α-cristobalite SiO2(101) surface with 4.9 Si-H groups per nm², bis(cyclopentadienyl)ruthenium adsorbed, 1.63 nm² cell, gas at 10 Pa
functional: transition-state theory on ωB97M-V//r2SCAN+rVV10
remark: not checked against measurements
log10 of the equilibrium fractional coverage by the intact molecule, ignoring reactions (250 °C): -7.8

bare W(110) slab, MoF6 adsorbed on a full inhibitor layer of (dimethylamino)trimethylsilane (bound by SiMe3(NMe2) → SiC5H14N* + ½ H2; 2.0 per nm²), 1.48 nm² cell, gas at 10 Pa
functional: transition-state theory on optB88-vdW//r2SCAN+rVV10
remark: not checked against measurements; with estimated vibrations
log10 of the equilibrium fractional coverage by the intact molecule, ignoring reactions (400 °C): 0.0

bare Ru(0001), bis(cyclopentadienyl)dimethylhafnium adsorbed on a full inhibitor layer of trimethoxy(propyl)silane (bound by Si(nPr)(OMe)3 → SiC6H15O3* + ½ H2; 1.9 per nm²), less one molecule per cell,, 1.57 nm² cell, gas at 10 Pa
functional: transition-state theory on r2SCAN+rVV10
remark: not checked against measurements; with estimated vibrations
log10 of the equilibrium fractional coverage by the intact molecule, ignoring reactions (250 °C): 0.0

amorphous HfO2 surface bearing 6.7 OH groups per nm², tris(methylcyclopentadienyl)yttrium adsorbed, 1.19 nm² cell, gas at 10 Pa
functional: transition-state theory on HSE06-D3(BJ)//r2SCAN+rVV10
remark: not checked against measurements; crowded by its periodic images; one patch of a glass that a learned potential made
log10 of the equilibrium fractional coverage by the intact molecule, ignoring reactions (250 °C): -0.4